{"formula": "Heusler NbRu2Ga", "xc": "r2SCAN-L", "formation energy per atom [eV atom⁻¹]": -0.53}
{"formula": "Au2CuAl", "sg": "Cmmm", "xc": "HSE06", "remark": "doubtful: it includes the strain energy of another functional's geometry", "formation energy per atom [eV atom⁻¹]": -0.28}
{"formula": "orthorhombic HfNb2WP4", "sg": "Pmm2", "xc": "PBEsol", "formation energy per atom [eV atom⁻¹]": -0.98}
{"formula": "CsCdP", "sg": "P4/nmm", "xc": "r2SCAN+SOC", "remark": "doubtful: it includes the strain energy of another functional's geometry", "formation energy per atom [eV atom⁻¹]": -0.47}